Computed values

Calculations on W2TeCrO12 in Pm with DFT-PBE (remark: doubtful: the cell and its end members may not have kept one structure) yield a mixing energy relative to W<sub>3</sub>CrO<sub>12</sub> and Te<sub>3</sub>CrO<sub>12</sub> in the Pmm2 structure of -2.673 meV/atom.